First-principles data

Q: What does HSE06 give for the (100) face of TeTi₅ [Cmmm] (4.0 Å film)?
A: The electronic DOS in a window of about ±0.2 eV centered on the Fermi energy is 0.790 states/eV per atom.